Relaxed structures from a DFT study of P on Ag's site at the 1/2⟨110⟩ edge dislocation in Ag (Fm-3m)

They can include metastable forms and reference structures, such as a clean host or a free molecule. Learned potentials proposed many of the starting structures, and made any amorphous part.

The defect in the dipole's cell (Ag743P), relaxed in PBEsol with the first 500 atoms held:
744
Lattice="44.7243 0 0 0.0742 28.0606 2.4825 0 0 9.93" pbc="T T T"
Ag 17.828 1.309 0.727
Ag 14.84 1.382 0.706
Ag 21.371 8.113 0.733
Ag 26.768 0.944 0.816
Ag 29.738 0.881 0.825
Ag 32.713 0.858 0.827
Ag 35.686 0.871 0.828
Ag 38.652 0.923 0.821
Ag 41.619 1.02 0.801
Ag 23.794 1.052 0.793
Ag 20.813 1.187 0.76
Ag 2.205 8.219 0.763
Ag 18.615 8.267 0.823
Ag 4.942 8.344 0.886
Ag 15.89 8.344 0.969
Ag 7.666 8.354 1.034
Ag 10.408 8.318 1.119
Ag 13.159 8.323 1.093
Ag 7.291 3.689 1.427
Ag 10.323 3.689 1.405
Ag 13.361 3.683 1.412
Ag 16.388 3.652 1.448
Ag 22.384 3.413 1.539
Ag 1.283 3.509 1.516
Ag 19.396 3.549 1.497
Ag 4.277 3.631 1.471
Ag 28.517 10.221 1.529
Ag 31.339 10.193 1.513
Ag 34.165 10.188 1.512
Ag 36.99 10.206 1.524
Ag 39.812 10.262 1.542
Ag 28.304 3.215 1.581
Ag 31.247 3.175 1.585
Ag 34.188 3.17 1.587
Ag 37.128 3.201 1.586
Ag 25.353 3.294 1.567
Ag 40.073 3.27 1.574
Ag 43.03 3.377 1.551
Ag 25.702 10.288 1.553
Ag 22.903 10.407 1.585
Ag 42.62 10.367 1.566
Ag 20.121 10.562 1.635
Ag 25.831 17.373 1.585
Ag 17.342 10.686 1.708
Ag 23.053 17.515 1.652
Ag 20.268 17.665 1.696
Ag 17.464 17.769 1.726
Ag 14.562 10.723 1.789
Ag 8.808 5.973 2.09
Ag 11.844 5.965 2.076
Ag 14.892 5.957 2.115
Ag 32.773 19.72 2.148
Ag 17.975 5.896 2.209
Ag 5.738 5.956 2.161
Ag 30.025 19.703 2.204
Ag 35.52 19.691 2.205
Ag 41.464 5.625 2.344
Ag 23.972 5.651 2.331
Ag 44.409 5.737 2.311
Ag 21.005 5.773 2.288
Ag 2.676 5.865 2.253
Ag 32.761 12.556 2.338
Ag 27.299 19.698 2.344
Ag 38.246 19.675 2.345
Ag 29.819 5.511 2.363
Ag 32.726 5.492 2.366
Ag 35.631 5.503 2.367
Ag 38.542 5.545 2.361
Ag 26.904 5.562 2.354
Ag 27.154 12.611 2.386
Ag 29.958 12.569 2.353
Ag 35.565 12.558 2.35
Ag 38.371 12.588 2.378
Ag 24.356 12.707 2.422
Ag 41.173 12.672 2.41
Ag 21.567 12.853 2.458
Ag 18.78 12.996 2.5
Ag 24.57 19.807 2.48
Ag 40.269 26.726 2.541
Ag 25.29 26.754 2.535
Ag 22.306 26.885 2.501
Ag 19.326 27.015 2.471
Ag 16.354 27.112 2.452
Ag 15.985 13.076 2.55
Ag 21.801 19.961 2.551
Ag 18.983 20.08 2.573
Ag 31.277 26.631 2.572
Ag 34.289 26.625 2.573
Ag 37.287 26.649 2.564
Ag 28.276 26.666 2.561
Ag 19.32 1.252 3.226
Ag 13.339 1.399 3.183
Ag 16.335 1.353 3.197
Ag 31.307 7.837 3.17
Ag 34.17 7.833 3.171
Ag 25.595 7.933 3.179
Ag 28.447 7.867 3.174
Ag 37.033 7.854 3.174
Ag 39.893 7.911 3.177
Ag 22.768 8.042 3.195
Ag 42.737 8.008 3.181
Ag 0.821 8.142 3.21
Ag 28.582 14.949 3.192
Ag 31.373 14.935 3.154
Ag 34.161 14.929 3.153
Ag 36.953 14.933 3.188
Ag 25.787 15.014 3.243
Ag 39.749 14.986 3.238
Ag 28.253 0.907 3.305
Ag 31.225 0.865 3.309
Ag 34.2 0.86 3.31
Ag 37.169 0.891 3.308
Ag 25.282 0.993 3.289
Ag 40.134 0.966 3.295
Ag 22.304 1.118 3.26
Ag 43.105 1.082 3.269
Ag 19.987 8.192 3.252
Ag 3.578 8.291 3.299
Ag 22.998 15.146 3.287
Ag 20.211 15.298 3.324
Ag 17.251 8.322 3.375
Ag 6.304 8.363 3.445
Ag 17.415 15.407 3.36
Ag 20.63 22.358 3.43
Ag 17.692 22.455 3.404
Ag 14.527 8.338 3.522
Ag 23.609 22.231 3.481
Ag 9.034 8.334 3.572
Ag 11.785 8.315 3.603
Ag 26.657 22.117 3.568
Ag 38.895 22.092 3.571
Ag 29.737 22.073 3.653
Ag 32.779 22.068 3.678
Ag 35.819 22.06 3.653
Ag 5.781 3.67 3.93
Ag 8.806 3.692 3.894
Ag 11.843 3.686 3.887
Ag 14.876 3.675 3.91
Ag 32.771 17.316 3.92
Ag 35.542 17.3 3.949
Ag 23.871 3.349 4.037
Ag 41.549 3.32 4.047
Ag 44.516 3.442 4.017
Ag 20.892 3.481 4.002
Ag 2.778 3.575 3.977
Ag 17.894 3.609 3.955
Ag 27.108 10.249 4.022
Ag 29.928 10.204 4.002
Ag 32.752 10.188 3.993
Ag 35.578 10.193 3.999
Ag 38.402 10.228 4.015
Ag 24.3 10.341 4.05
Ag 41.218 10.309 4.035
Ag 27.222 17.332 4.026
Ag 30.001 17.311 3.951
Ag 38.321 17.31 4.025
Ag 26.83 3.249 4.058
Ag 29.776 3.19 4.066
Ag 32.718 3.168 4.068
Ag 35.658 3.181 4.069
Ag 38.599 3.23 4.064
Ag 44.016 10.436 4.065
Ag 21.511 10.482 4.09
Ag 24.442 17.438 4.104
Ag 18.733 10.634 4.151
Ag 15.952 10.715 4.233
Ag 21.663 17.594 4.159
Ag 18.868 17.723 4.195
Ag 22.225 24.591 4.223
Ag 19.252 24.716 4.192
Ag 13.175 10.72 4.3
Ag 31.262 24.349 4.346
Ag 34.299 24.343 4.347
Ag 28.23 24.369 4.316
Ag 37.328 24.352 4.319
Ag 25.218 24.456 4.268
Ag 16.433 5.937 4.64
Ag 7.278 5.972 4.6
Ag 10.327 5.968 4.559
Ag 13.363 5.963 4.571
Ag 31.397 19.716 4.645
Ag 34.149 19.71 4.645
Ag 19.499 5.839 4.736
Ag 4.199 5.92 4.693
Ag 28.363 5.532 4.842
Ag 31.273 5.498 4.847
Ag 34.178 5.494 4.849
Ag 37.086 5.52 4.848
Ag 25.441 5.602 4.827
Ag 40.001 5.581 4.837
Ag 22.495 5.708 4.795
Ag 42.932 5.678 4.812
Ag 1.173 5.801 4.769
Ag 31.359 12.56 4.825
Ag 34.163 12.555 4.823
Ag 36.968 12.568 4.845
Ag 28.661 19.69 4.751
Ag 36.885 19.673 4.752
Ag 28.556 12.584 4.85
Ag 39.773 12.623 4.877
Ag 25.754 12.651 4.886
Ag 22.96 12.776 4.922
Ag 25.937 19.738 4.901
Ag 17.839 27.069 4.942
Ag 20.174 12.93 4.96
Ag 17.383 13.045 5.007
Ag 23.192 19.886 5.006
Ag 20.397 20.026 5.048
Ag 26.782 26.703 5.033
Ag 38.779 26.68 5.037
Ag 23.798 26.817 5.001
Ag 20.815 26.952 4.968
Ag 29.774 26.643 5.051
Ag 32.783 26.625 5.056
Ag 35.791 26.632 5.053
Ag 32.767 14.932 5.63
Ag 35.556 14.927 5.65
Ag 20.813 1.187 5.725
Ag 17.828 1.309 5.692
Ag 14.84 1.382 5.671
Ag 29.877 7.848 5.654
Ag 32.739 7.832 5.652
Ag 35.602 7.84 5.655
Ag 27.019 7.895 5.659
Ag 38.464 7.878 5.658
Ag 24.177 7.982 5.667
Ag 41.318 7.954 5.66
Ag 21.371 8.113 5.698
Ag 44.147 8.07 5.673
Ag 2.206 8.219 5.728
Ag 29.979 14.938 5.652
Ag 38.352 14.95 5.695
Ag 27.184 14.973 5.7
Ag 24.391 15.073 5.749
Ag 26.768 0.944 5.781
Ag 29.738 0.881 5.79
Ag 32.713 0.858 5.792
Ag 35.686 0.87 5.793
Ag 38.651 0.923 5.786
Ag 41.619 1.02 5.766
Ag 23.794 1.052 5.758
Ag 18.615 8.267 5.788
Ag 21.605 15.224 5.789
Ag 18.814 15.36 5.824
Ag 4.942 8.344 5.851
Ag 15.89 8.344 5.934
Ag 22.113 22.297 5.934
Ag 19.157 22.411 5.897
Ag 7.666 8.354 5.999
Ag 25.123 22.168 6.002
Ag 10.408 8.318 6.084
Ag 13.159 8.323 6.058
Ag 28.201 22.086 6.099
Ag 37.353 22.067 6.1
Ag 31.261 22.07 6.155
Ag 34.295 22.064 6.155
Ag 4.277 3.631 6.436
Ag 7.291 3.689 6.392
Ag 10.324 3.689 6.37
Ag 13.361 3.683 6.378
Ag 16.388 3.652 6.413
Ag 31.386 17.315 6.411
Ag 34.156 17.31 6.41
Ag 28.304 3.215 6.546
Ag 25.353 3.294 6.532
Ag 40.073 3.27 6.54
Ag 22.384 3.413 6.504
Ag 43.03 3.377 6.516
Ag 1.283 3.509 6.481
Ag 19.396 3.549 6.462
Ag 28.517 10.221 6.494
Ag 31.34 10.193 6.478
Ag 34.165 10.188 6.477
Ag 36.99 10.206 6.489
Ag 25.702 10.289 6.518
Ag 39.812 10.262 6.507
Ag 42.62 10.367 6.531
Ag 28.612 17.314 6.467
Ag 36.931 17.296 6.466
Ag 25.831 17.373 6.55
Ag 31.247 3.175 6.55
Ag 34.188 3.17 6.552
Ag 37.128 3.201 6.55
Ag 22.903 10.407 6.55
Ag 20.121 10.562 6.6
Ag 23.053 17.515 6.617
Ag 17.343 10.687 6.673
Ag 20.268 17.665 6.661
Ag 17.464 17.769 6.691
Ag 23.719 24.522 6.727
Ag 20.736 24.657 6.689
Ag 17.773 24.765 6.664
Ag 14.563 10.723 6.754
Ag 32.781 24.347 6.833
Ag 35.816 24.342 6.819
Ag 26.722 24.403 6.775
Ag 29.744 24.354 6.817
Ag 38.835 24.379 6.779
Ag 11.843 5.965 7.041
Ag 5.738 5.956 7.126
Ag 8.807 5.973 7.055
Ag 14.893 5.957 7.08
Ag 32.773 19.72 7.113
Ag 2.676 5.865 7.218
Ag 17.974 5.896 7.174
Ag 30.026 19.703 7.169
Ag 35.52 19.691 7.17
Ag 29.819 5.511 7.328
Ag 32.726 5.492 7.331
Ag 35.631 5.503 7.332
Ag 38.542 5.546 7.326
Ag 26.904 5.562 7.319
Ag 41.464 5.625 7.309
Ag 23.972 5.651 7.296
Ag 44.409 5.737 7.276
Ag 21.005 5.773 7.252
Ag 29.958 12.569 7.318
Ag 32.761 12.556 7.303
Ag 35.565 12.558 7.314
Ag 38.371 12.589 7.343
Ag 27.299 19.698 7.309
Ag 38.246 19.675 7.31
Ag 27.154 12.611 7.351
Ag 24.356 12.707 7.386
Ag 41.173 12.673 7.375
Ag 21.567 12.853 7.423
Ag 24.57 19.807 7.445
Ag 19.326 27.015 7.436
Ag 16.354 27.112 7.416
Ag 18.78 12.996 7.465
Ag 15.985 13.076 7.515
Ag 21.801 19.961 7.516
Ag 18.983 20.08 7.538
Ag 31.277 26.631 7.537
Ag 34.289 26.625 7.538
Ag 37.287 26.649 7.529
Ag 28.276 26.666 7.526
Ag 40.269 26.726 7.506
Ag 25.29 26.754 7.5
Ag 22.306 26.885 7.466
Ag 13.339 1.398 8.148
Ag 31.307 7.837 8.135
Ag 34.17 7.833 8.136
Ag 25.595 7.933 8.144
Ag 28.447 7.867 8.139
Ag 37.033 7.854 8.139
Ag 39.893 7.911 8.141
Ag 42.737 8.008 8.146
Ag 31.374 14.934 8.119
Ag 34.161 14.929 8.118
Ag 22.304 1.118 8.225
Ag 43.105 1.082 8.234
Ag 19.32 1.252 8.191
Ag 16.335 1.353 8.162
Ag 22.768 8.043 8.16
Ag 0.821 8.142 8.175
Ag 19.987 8.192 8.217
Ag 28.582 14.949 8.157
Ag 36.954 14.932 8.153
Ag 25.787 15.014 8.208
Ag 39.749 14.986 8.203
Ag 28.253 0.907 8.27
Ag 31.225 0.865 8.274
Ag 34.2 0.86 8.275
Ag 37.169 0.891 8.273
Ag 25.282 0.993 8.254
Ag 40.134 0.966 8.26
Ag 3.578 8.291 8.264
Ag 17.251 8.322 8.34
Ag 22.998 15.146 8.252
Ag 20.211 15.298 8.289
Ag 17.414 15.407 8.325
Ag 6.304 8.363 8.41
Ag 23.609 22.231 8.445
Ag 20.63 22.358 8.395
Ag 17.692 22.455 8.369
Ag 9.034 8.333 8.537
Ag 14.527 8.338 8.487
Ag 26.657 22.117 8.533
Ag 38.895 22.092 8.536
Ag 11.785 8.315 8.568
Ag 29.736 22.073 8.618
Ag 32.778 22.068 8.644
Ag 35.819 22.06 8.618
Ag 2.778 3.575 8.942
Ag 17.894 3.609 8.92
Ag 5.782 3.67 8.895
Ag 8.805 3.692 8.86
Ag 11.843 3.686 8.852
Ag 14.877 3.675 8.874
Ag 30 17.311 8.915
Ag 32.771 17.316 8.884
Ag 35.542 17.3 8.913
Ag 26.83 3.249 9.023
Ag 29.776 3.19 9.031
Ag 32.718 3.168 9.033
Ag 35.658 3.181 9.034
Ag 38.599 3.23 9.029
Ag 23.871 3.349 9.002
Ag 41.55 3.319 9.012
Ag 44.516 3.442 8.982
Ag 20.893 3.481 8.967
Ag 27.108 10.249 8.987
Ag 29.928 10.204 8.967
Ag 32.752 10.188 8.958
Ag 35.578 10.193 8.964
Ag 38.402 10.228 8.98
Ag 24.3 10.341 9.015
Ag 41.218 10.309 9
Ag 44.016 10.436 9.03
Ag 27.222 17.332 8.99
Ag 38.321 17.309 8.989
Ag 21.51 10.483 9.055
Ag 18.732 10.634 9.116
Ag 24.442 17.438 9.068
Ag 21.663 17.594 9.123
Ag 15.952 10.715 9.198
Ag 18.868 17.723 9.159
Ag 25.218 24.456 9.233
Ag 22.225 24.591 9.188
Ag 19.252 24.716 9.157
Ag 13.175 10.721 9.265
Ag 31.262 24.349 9.311
Ag 34.3 24.343 9.312
Ag 28.231 24.369 9.281
Ag 37.328 24.352 9.284
Ag 10.328 5.968 9.524
Ag 13.363 5.963 9.535
Ag 16.434 5.937 9.606
Ag 7.278 5.973 9.566
Ag 31.397 19.716 9.609
Ag 34.149 19.71 9.609
Ag 1.173 5.801 9.734
Ag 19.5 5.839 9.701
Ag 4.199 5.92 9.658
Ag 28.661 19.69 9.715
Ag 36.885 19.673 9.716
Ag 28.363 5.532 9.807
Ag 31.273 5.498 9.812
Ag 34.178 5.494 9.814
Ag 37.086 5.52 9.813
Ag 25.441 5.602 9.792
Ag 40.001 5.581 9.802
Ag 22.495 5.708 9.76
Ag 42.932 5.678 9.777
Ag 28.556 12.584 9.816
Ag 31.36 12.56 9.79
Ag 34.163 12.555 9.788
Ag 36.968 12.568 9.81
Ag 39.773 12.623 9.842
Ag 25.754 12.651 9.851
Ag 22.961 12.776 9.887
Ag 20.174 12.93 9.925
Ag 25.937 19.739 9.865
Ag 20.815 26.952 9.932
Ag 17.839 27.069 9.906
Ag 17.383 13.045 9.972
Ag 23.192 19.886 9.97
Ag 20.397 20.026 10.012
Ag 29.774 26.643 10.015
Ag 32.783 26.625 10.02
Ag 35.791 26.632 10.017
Ag 26.782 26.703 9.997
Ag 38.779 26.68 10.001
Ag 23.798 26.817 9.965
Ag 29.877 7.848 10.619
Ag 32.739 7.832 10.617
Ag 35.602 7.84 10.62
Ag 27.019 7.895 10.624
Ag 38.464 7.878 10.623
Ag 24.177 7.982 10.632
Ag 41.318 7.954 10.625
Ag 44.147 8.07 10.638
Ag 29.979 14.938 10.616
Ag 32.767 14.932 10.595
Ag 35.557 14.928 10.613
Ag 38.352 14.95 10.66
Ag 27.184 14.973 10.664
Ag 24.391 15.073 10.713
Ag 21.605 15.224 10.753
Ag 18.814 15.36 10.788
Ag 22.113 22.297 10.898
Ag 19.158 22.411 10.861
Ag 25.123 22.168 10.966
Ag 28.2 22.085 11.064
Ag 31.261 22.07 11.119
Ag 34.295 22.064 11.119
Ag 37.354 22.067 11.065
Ag 28.612 17.314 11.432
Ag 31.387 17.315 11.375
Ag 34.156 17.31 11.374
Ag 36.93 17.296 11.43
Ag 17.773 24.765 11.628
Ag 26.722 24.403 11.739
Ag 38.835 24.379 11.743
Ag 23.719 24.522 11.691
Ag 20.736 24.657 11.653
Ag 32.781 24.346 11.797
Ag 35.816 24.342 11.783
Ag 29.744 24.354 11.781
Ag 2.853 1.277 0.74
Ag 5.831 1.369 0.715
Ag 8.822 1.405 0.701
Ag 11.832 1.405 0.697
Ag 44.596 1.147 0.77
Ag 0.685 10.513 1.604
Ag 39.712 17.346 1.582
Ag 42.489 17.479 1.649
Ag 3.463 10.659 1.667
Ag 6.243 10.733 1.748
Ag 0.548 17.629 1.695
Ag 3.344 17.737 1.727
Ag 6.171 17.832 1.731
Ag 14.647 17.824 1.747
Ag 9.019 10.73 1.816
Ag 11.79 10.719 1.831
Ag 9.006 17.834 1.763
Ag 11.824 17.843 1.76
Ag 43.965 12.809 2.442
Ag 7.435 27.151 2.446
Ag 10.402 27.17 2.444
Ag 13.382 27.162 2.445
Ag 2.027 12.959 2.481
Ag 4.819 13.069 2.524
Ag 40.979 19.775 2.48
Ag 43.251 26.848 2.509
Ag 1.507 26.977 2.478
Ag 4.475 27.087 2.456
Ag 7.613 13.108 2.573
Ag 10.404 13.103 2.604
Ag 13.193 13.099 2.594
Ag 43.751 19.925 2.552
Ag 1.849 20.05 2.574
Ag 4.7 20.139 2.564
Ag 7.541 20.185 2.572
Ag 10.405 20.2 2.587
Ag 13.272 20.192 2.584
Ag 16.134 20.155 2.579
Ag 1.361 1.215 3.239
Ag 4.342 1.329 3.208
Ag 7.324 1.393 3.188
Ag 10.327 1.409 3.181
Ag 42.539 15.107 3.28
Ag 0.601 15.259 3.316
Ag 3.394 15.381 3.35
Ag 6.198 15.464 3.375
Ag 9.004 15.474 3.41
Ag 11.808 15.476 3.414
Ag 14.612 15.46 3.394
Ag 0.197 22.324 3.434
Ag 3.141 22.427 3.404
Ag 6.052 22.51 3.405
Ag 8.954 22.533 3.386
Ag 11.866 22.539 3.389
Ag 14.774 22.513 3.393
Ag 41.943 22.197 3.485
Ag 2.074 10.589 4.115
Ag 41.101 17.405 4.102
Ag 4.853 10.709 4.188
Ag 43.88 17.557 4.157
Ag 1.948 17.694 4.196
Ag 4.76 17.791 4.208
Ag 7.582 17.836 4.226
Ag 10.409 17.846 4.247
Ag 13.234 17.837 4.237
Ag 16.056 17.801 4.22
Ag 43.329 24.555 4.23
Ag 1.578 24.683 4.197
Ag 4.529 24.785 4.18
Ag 7.474 24.845 4.172
Ag 16.298 24.804 4.175
Ag 10.41 24.864 4.168
Ag 13.353 24.853 4.17
Ag 7.632 10.739 4.269
Ag 10.405 10.721 4.314
Ag 40.337 24.426 4.273
Ag 42.57 12.736 4.908
Ag 0.633 12.885 4.944
Ag 39.61 19.711 4.901
Ag 2.99 27.041 4.949
Ag 5.955 27.124 4.935
Ag 14.869 27.142 4.929
Ag 8.921 27.171 4.927
Ag 11.894 27.173 4.927
Ag 3.421 13.019 4.985
Ag 6.216 13.097 5.031
Ag 42.356 19.85 5.008
Ag 0.429 19.993 5.049
Ag 41.76 26.784 5.007
Ag 44.74 26.915 4.976
Ag 9.009 13.105 5.077
Ag 11.798 13.101 5.087
Ag 14.588 13.092 5.058
Ag 3.27 20.101 5.058
Ag 17.561 20.122 5.059
Ag 6.118 20.168 5.063
Ag 8.971 20.198 5.067
Ag 11.841 20.2 5.068
Ag 14.705 20.178 5.064
Ag 44.595 1.148 5.737
Ag 2.852 1.278 5.705
Ag 5.831 1.371 5.678
Ag 8.822 1.407 5.666
Ag 11.834 1.406 5.665
Ag 41.146 15.039 5.742
Ag 43.932 15.182 5.782
Ag 1.998 15.329 5.816
Ag 4.795 15.427 5.844
Ag 16.014 15.439 5.86
Ag 7.601 15.47 5.876
Ag 10.405 15.48 5.898
Ag 13.21 15.47 5.889
Ag 43.438 22.261 5.94
Ag 1.667 22.381 5.896
Ag 4.594 22.469 5.888
Ag 7.508 22.521 5.879
Ag 10.415 22.542 5.866
Ag 13.32 22.531 5.874
Ag 16.232 22.489 5.879
Ag 40.428 22.137 6.005
Ag 39.712 17.345 6.548
Ag 0.685 10.512 6.57
Ag 3.463 10.66 6.632
Ag 42.491 17.479 6.615
Ag 8.943 24.862 6.649
Ag 6.243 10.735 6.712
Ag 0.55 17.63 6.66
Ag 3.357 17.751 6.688
Ag 6.17 17.809 6.697
Ag 8.991 17.847 6.724
Ag 11.821 17.844 6.726
Ag 14.645 17.824 6.712
Ag 41.835 24.488 6.732
Ag 0.092 24.622 6.696
Ag 3.054 24.741 6.667
Ag 6.002 24.812 6.661
Ag 14.825 24.833 6.654
Ag 11.883 24.864 6.652
Ag 9.019 10.73 6.782
Ag 11.79 10.719 6.798
Ag 43.966 12.809 7.408
Ag 2.029 12.963 7.446
Ag 40.979 19.774 7.446
Ag 1.504 26.981 7.445
Ag 4.474 27.087 7.423
Ag 7.435 27.152 7.413
Ag 10.406 27.177 7.411
Ag 13.384 27.163 7.411
Ag 4.82 13.07 7.491
Ag 7.613 13.108 7.541
Ag 43.75 19.925 7.518
Ag 1.847 20.053 7.537
Ag 10.403 20.203 7.549
Ag 13.27 20.192 7.549
Ag 16.133 20.155 7.545
Ag 43.25 26.849 7.474
Ag 10.402 13.108 7.569
Ag 13.192 13.099 7.559
Ag 4.697 20.14 7.554
Ag 7.537 20.188 7.562
Ag 10.325 1.408 8.147
Ag 1.361 1.214 8.204
Ag 4.341 1.331 8.174
Ag 7.324 1.395 8.154
Ag 42.54 15.107 8.245
Ag 0.603 15.262 8.281
Ag 3.399 15.394 8.315
Ag 6.198 15.463 8.347
Ag 8.971 22.545 8.347
Ag 9.001 15.485 8.374
Ag 11.807 15.479 8.379
Ag 14.611 15.459 8.359
Ag 0.193 22.325 8.4
Ag 3.121 22.438 8.366
Ag 6.05 22.49 8.365
Ag 11.867 22.541 8.354
Ag 14.775 22.514 8.359
Ag 41.94 22.197 8.451
Ag 2.075 10.592 9.079
Ag 41.103 17.405 9.066
Ag 43.884 17.557 9.123
Ag 4.531 24.779 9.143
Ag 7.469 24.837 9.135
Ag 16.297 24.804 9.14
Ag 10.413 24.868 9.135
Ag 13.353 24.853 9.137
Ag 4.853 10.709 9.153
Ag 7.633 10.738 9.234
Ag 1.956 17.699 9.157
Ag 4.769 17.804 9.185
Ag 7.577 17.845 9.202
Ag 10.404 17.849 9.208
Ag 13.231 17.837 9.203
Ag 16.055 17.802 9.184
Ag 40.338 24.427 9.238
Ag 43.328 24.556 9.196
Ag 1.573 24.687 9.165
Ag 10.404 10.723 9.278
Ag 42.571 12.736 9.873
Ag 0.634 12.886 9.907
Ag 3.423 13.023 9.95
Ag 39.613 19.711 9.866
Ag 44.738 26.916 9.943
Ag 2.991 27.039 9.914
Ag 5.954 27.128 9.896
Ag 14.869 27.142 9.894
Ag 8.917 27.168 9.892
Ag 11.895 27.173 9.894
Ag 6.216 13.094 9.999
Ag 9.009 13.109 10.042
Ag 14.588 13.093 10.022
Ag 42.363 19.851 9.973
Ag 0.441 19.993 10.015
Ag 3.285 20.101 10.024
Ag 17.559 20.122 10.024
P 6.123 20.179 10.032
Ag 8.962 20.196 10.031
Ag 11.83 20.2 10.032
Ag 14.699 20.178 10.029
Ag 41.76 26.784 9.973
Ag 11.798 13.102 10.051
Ag 41.146 15.039 10.707
Ag 43.932 15.184 10.745
Ag 1.996 15.326 10.779
Ag 4.797 15.434 10.811
Ag 16.013 15.44 10.825
Ag 7.6 15.478 10.842
Ag 4.6 22.462 10.841
Ag 7.491 22.5 10.828
Ag 10.406 22.537 10.836
Ag 13.316 22.53 10.838
Ag 16.23 22.489 10.845
Ag 10.407 15.476 10.861
Ag 13.21 15.471 10.853
Ag 43.441 22.262 10.904
Ag 1.675 22.378 10.866
Ag 40.43 22.137 10.971
Ag 3.061 24.732 11.632
Ag 6.003 24.812 11.617
Ag 8.933 24.846 11.613
Ag 14.824 24.833 11.619
Ag 11.88 24.86 11.617
Ag 41.835 24.488 11.698
Ag 0.095 24.62 11.66
